Simulation summary

We ran r²SCAN+D4 on Bi$_{4}$S$_{3}$Br$_{6}$ in #157 and found that its ΔH$_{f}$ is -0.62 eV/atom. We ran r²SCAN+rVV10 on GeBr$_{5}$Cl in #1 and found that its atomic volume is 33.4 Å3/atom. When AgLuSe$_{2}$ in #164 (temperature: 300, carriers: holes, doping: 19) is calculated with DFT (r2SCAN), the polar optical phonon (POP) fraction of intrinsic hole scattering at room temperature is 95 %, the polar optical phonon scattering rate of holes in the pure crystal at room temperature is 80.9 per ps, the hole deformation potential is 2.5 eV and the ε$_{∞}$ used in AMSET is 8.6. We ran Boltzmann equation in r²SCAN on PdCo$_{2}$CaO$_{6}$ in #12 (temperature: 300) and found that its direction-averaged lattice contribution to the thermal conductivity at room temperature from Boltzmann transport theory at the r2SCAN level is 22.62 W/mK and its wave-like tunneling fraction of the lattice thermal conductivity at room temperature from the Boltzmann transport equation with r2SCAN is 1 %.